First-principles data

| Formula | Space group | Theory | Magnetic moment [μB per atom] |
|---|---|---|---|
| orthorhombic BeHgTe2 | #33 | r2SCAN+rVV10 | 0.00 |